## cubic ScFe4Ga in F-43m, parallel spin alignment
HSE06 results
magnetization M: 1.70 μ_B/atom

## Au2Ge3 in P63/mmc
MS-PBEl results
electronic density of states near the Fermi level (within about 0.2 eV): 0.419 states/eV per atom

## Sr2HfPtO6 in Fm-3m, at 10 GPa
r²SCAN results
optical transition energy (median): 7.909 eV

## SrZrN2 in I-42d, at 1.5 GPa
PBEsol results
direction-averaged hole mass m_h (harmonic mean): 1.051 mₑ